First-principles data

crystal, system, method, remark, ¹⁷O C_Q [MHz]
am-InGaZnO₄, "O atom (bonded to 2 In, 1 Ga and 1 Zn; 2.79 Å from the defect) at interstitial H (charge +1; as a hydroxyl; nearest metals Zn at 2.2 Å, Zn at 2.4 Å, Zn at 2.7 Å, In at 2.7 Å and In at 2.9 Å)", HSE06 on r2SCAN geometries, such values missed their lab check; a learned potential made the glass, -3.66